Computed values

Rb2CaPd3F12 [P-1] by r²SCAN → electron m* at 3° relative to the c axis 1.9 m0, CB effective mass me* at 14° from the a* direction 8.3 m0